Simulation summary

Ti4PdPt3Sn2Si2 (space group Cmm2); rVV10 (remark: doubtful: it includes the strain energy of another functional's geometry); E_mix (ref. Ti4PdPt3Sn4 and Ti4PdPt3Si4, both P-43m) 24.36 meV atom⁻¹